Simulation summary

According to LAK, Hf3SnO8 in P2/m (3 GPa) has a theoretical E_g^dir of 4.082 eV.
According to GLLB-SC, sodium zinc orthosilicate in Pc (ε_biax = +1.2% in the (001) plane) has a theoretical E_g^dir of 6.703 eV.